[r2SCAN meta-GGA] HfWO4 (space group Cmmm), (010) surface, 10.5 Å film: density of states within about 0.2 eV of the Fermi energy = 0.653 states/eV per atom
[DFT (PBEsol)] (100)-oriented Mo5Nb surface (space group P2/m), 11.0 Å slab: density of states within about 0.2 eV of the Fermi energy = 0.864 states/eV per atom
[DFT (PBE)] NbPSe (space group Immm): density of states within about 0.2 eV of the Fermi energy = 0.465 states/eV per atom
[DFT (PBEsol)] (010)-oriented NiFeB2 surface (space group P2_1/m), 6.0 Å slab (remark: doubtful): density of states within about 0.2 eV of the Fermi energy = 0.493 states/eV per atom
[WC] PtAuSn8 (space group C222), (100) surface, 9.7 Å film (remark: doubtful: the cells may differ in a second way, such as a distortion that only some of them made, so their differences needn't come from the stated change): density of states within about 0.2 eV of the Fermi energy = 0.508 states/eV per atom
[DFT (PBE)] (001)-oriented Al3Ru2 surface (space group I4/mmm), 7.1 Å slab (remark: doubtful): density of states within about 0.2 eV of the Fermi energy = 0.220 states/eV per atom
[DFT-LDA] (001)-oriented fcc ruthenium metal surface, 16.9 Å slab: density of states within about 0.2 eV of the Fermi energy = 1.278 states/eV per atom
[DFT (PBEsol)] NiCoGeSi (space group P2_1): density of states within about 0.2 eV of the Fermi energy = 0.447 states/eV per atom
[revPBE] (110)-oriented α′-FeCo surface, 6.0 Å slab: density of states within about 0.2 eV of the Fermi energy = 0.741 states/eV per atom, spin polarisation near the Fermi level = -59.79 %, max. atomic spin moment ms = 2.918 Bohr magnetons
[LDA+U] CuSnO2 (space group P4mm), free-standing 2D crystal, 3-layer-thick film (remark: doubtful): density of states within about 0.2 eV of the Fermi energy = 0.444 states/eV per atom
[DFT (PBE)] TaGa3, (100) film, about 10 Å thick, with Al for the outermost Ga: density of states within about 0.2 eV of the Fermi energy = 0.404 states/eV per atom
[DFT (PBEsol)] orthorhombic NiGe (space group Pnma), (100) surface, 5.3 Å film: density of states within about 0.2 eV of the Fermi energy = 0.524 states/eV per atom
[DFT (PBE)] palladium, (111) slab, ~13 Å thick, outermost Pd replaced by Au: density of states within about 0.2 eV of the Fermi energy = 1.333 states/eV per atom
[DFT (PBE)] TaNb3N4 (space group P-6m2), (11-20) surface, 7.4 Å film: density of states within about 0.2 eV of the Fermi energy = 0.497 states/eV per atom
[DFT-LDA] (11-20)-oriented PtCo surface (space group R-3m), 8.0 Å slab: density of states within about 0.2 eV of the Fermi energy = 1.315 states/eV per atom, spin polarisation near the Fermi level = -61.47 %, max. atomic spin moment ms = 1.972 Bohr magnetons
[revPBE] Pt3Zn, (111) film, about 9 Å thick, with Ga for the outermost Zn: density of states within about 0.2 eV of the Fermi energy = 0.842 states/eV per atom